First-principles data

GGA-PBEsol run on Nb4P5 in #87 finished: mean atomic volume = 16.5 Å^3/atom
GGA-PBEsol run on DyNiSb in #131 finished: density = 8.767 g/cm^3, mean nearest-neighbour (NN) spacing = 2.768 Å
WC run on AsSeF in #186 finished: hole effective mass (harmonic mean over directions) = 0.801 m0, polycrystalline shear modulus in the Voigt-Reuss-Hill approximation = 17.67 GPa, isotropic Young's modulus in the Voigt–Reuss–Hill (VRH) scheme = 45.16 GPa, elastic stiffness coefficient c11 = 108.5 GPa, elastic stiffness coefficient c12 = 33.19 GPa
GGA-PBEsol run on Cu2ZnO4 in #227 finished: near-Fermi-level density of states (DOS, window half-width ≈ 0.4 eV) = 0.547 states/eV per atom, spin polarization near the Fermi level = 16.99 %, maximum atom-resolved spin moment = 0.770 μB, ΔE relative to I41/a = 15.97 meV atom⁻¹